Within WC, the (100) surface plane of CdZn4Te5 in I-4, no. 82 (9.7 Å film) is found to have a calculated energy band gap of 1.25 eV.
Within rVV10, the Se_Cl defect (site 2 of 2) in Ti2HgCl4 in P-1, no. 2 (1 in 16) is found to have a substitution energy E_sub of 1.44 eV.
Zr4CoAg in P4/mmm, no. 123 was studied in EAM (force field), where its bulk elastic modulus equals 108 GPa.
The S_O defect in Ca4OCl6 in P63mc, no. 186 (1 in 4) was studied in r2SCAN, where its calculated maximum gap around the Fermi energy equals 5.042 eV and its calculated highest occupied to lowest unoccupied eigenvalue gap equals 5.042 eV.
The (001) surface of SrMgZn in P4/nmm (8.0 Å film) was studied in PBEsol (remark: doubtful), where its electronic density of states near the Fermi level (within about 0.2 eV) equals 0.769 states/eV per atom.
Au3In4Sb2 in Immm, no. 71 was studied in HSE06 (remark: doubtful), where its electronic density of states near the Fermi level (within about 0.2 eV) equals 0.241 states/eV per atom.
Within MACE-MPA-0 (machine-learned potential), Sc6Sn2O in P-3m1, no. 164 is found to have a bulk elastic modulus of 78 GPa.
Within r2SCAN, the (100) surface of ZrNi2Si2 in P4/nmm (7.6 Å film) is found to have an E_vac − EF of 4.39 eV.
The (0001) surface plane of Pt2AuTe3 in P-3m1, no. 164 (10.2 Å film) was studied in SOGGA, where its electronic density of states near the Fermi level (within about 0.2 eV) equals 0.322 states/eV per atom.
Within HSE06, the Pb_Bi defect in NaBiZr2O6 in R3, no. 146 (1 in 4) is found to have a calculated maximum gap around the Fermi energy of 2.807 eV, a calculated highest occupied to lowest unoccupied eigenvalue gap of 1.096 eV, a total magnetic moment per cell of 1 μ_B and a largest local magnetic moment (spin contribution) of 0.206 μ_B.
Within r2SCAN, the Co_Os× defect in double perovskite Sr2CoOsO6 in I4/m, no. 87 (40-atom cell) is found to have an electronic density of states near the Fermi level (within about 0.4 eV) of 0.459 states/eV per atom, a near-EF spin polarization of -1.79 %, a total magnetic moment per cell of 20.99 μ_B and a largest local magnetic moment (spin contribution) of 2.886 μ_B.
Within r2SCAN+D3(BJ), the Sn_Ga defect in GaVO4 in Cmcm, no. 63 (1 in 6) is found to have a total magnetic moment per cell of 1 μ_B and a largest local magnetic moment (spin contribution) of 0.226 μ_B.
CuHfP2 in P4/nmm, no. 129 was studied in SevenNet-l3i5 (machine-learned potential), where its isotropic shear modulus μ (Hill approximation) equals 33.74 GPa, its E_VRH equals 94.64 GPa, its stiffness matrix element C11 equals 229.4 GPa, its stiffness matrix element C12 equals 129.4 GPa, its stiffness matrix element C13 equals 127.0 GPa and its stiffness matrix element C33 equals 229.3 GPa.
The Hg_Na defect in CsKNa2Te2 in C2/m, no. 12 (1 in 8) was studied in HSE06, where its calculated maximum gap around the Fermi energy equals 1.114 eV and its calculated highest occupied to lowest unoccupied eigenvalue gap equals 0.000 eV.
Within r2SCAN, the (110) surface plane of Hf2C in Fd-3m, no. 227 (8.1 Å film) is found to have a surface energy per unit area of 3.05 J/m².
Within r2SCAN+D3(BJ)-ATM, Ba substituting for Rb in Rb2TeO2F4 in I4/m (1 in 8) is found to have a substitution energy E_sub of -1.38 eV.
Within PBEsol, Pd substituting for Ag (site 2 of 4) in Ag9Ga2Sn in P4/mmm (1 in 18) (remark: doubtful) is found to have a substitution energy E_sub of -0.76 eV.
HfZr3Se8 in R-3m, no. 166 was studied in rev-vdW-DF2, where its formation energy from the elements equals -1.35 eV atom⁻¹.
Within r2SCAN, RuSeTe in P21/c, no. 14 is found to have an average electron effective mass of 0.80 m₀.
Within rev-vdW-DF2, the Br_S defect (site 2 of 3) in AlPS3Se in P1, no. 1 (1 in 18) (remark: doubtful) is found to have a calculated maximum gap around the Fermi energy of 0.837 eV.
Within HSE06, Ti substituting for Cu in T′-La2CuO4 in I4/mmm (1 in 5) is found to have an electronic density of states near the Fermi level (within about 0.4 eV) of 0.045 states/eV per atom, a near-EF spin polarization of -100 %, a total magnetic moment per cell of 4 μ_B and a largest local magnetic moment (spin contribution) of 0.599 μ_B.
Within HSE06, the (001) surface plane of ScHf4N4 in I4/m, no. 87 (4.5 Å film) is found to have an electronic density of states near the Fermi level (within about 0.2 eV) of 0.330 states/eV per atom.
A (100) surface slab of Fe4Pt2Pd2Ni (about 11 Å thick (on the ordered crystal's own axes), with Ag for the outermost Pd) was studied in rMS-RPBEl, where its largest local magnetic moment (spin contribution) equals 3.082 μ_B.
Within rMS-RPBEl, Heusler HfNi2Al is found to have an electronic density of states near the Fermi level (within about 0.4 eV) of 0.660 states/eV per atom.